First-principles data

YGeTaO6 (#149), -1% biaxial strain in the (0001) plane by r2SCAN => volume 12.1 Å³ per atom
Sc3As2Se (P-3m1), +0.5% uniaxial strain along [11-20] by PBEsol => volume 19.9 Å³ per atom
Hf2TiPd4P4 (#6), -2.25% uniaxial strain along [001] by r2SCAN => volume 16.0 Å³ per atom
Sn2Zr2O (#123) by r2SCAN => volume 19.9 Å³ per atom